Simulation summary

SiTaTi (P4/mbm), (1,1) superlattice; PBEsol+SOC; N(E) within ~0.4 eV of E$_F$: 0.617 states/eV per atom
WIr2Pt2 (P4/n), 2 + 2 superlattice; r²SCAN; calculated density: 21.29 g/cm^3; mean nearest-neighbour distance: 2.697 Å; a-axis length: 6.195 Å; lattice parameter c: 7.791 Å; average nearest-neighbor distance around Pt (CN = 12): 2.792 Å; average nearest-neighbor distance around Ir (CN = 12): 2.746 Å
Cd$_2$GeN$_4$Si (P222$_1$), (2,2) superlattice; PBEsol; volume: 12.4 A^3/atom
ordered Sn$_{0.5}$Ge$_{0.5}$Te, nanosheet; LDA; calculated band gap E$_g$: 0.37 eV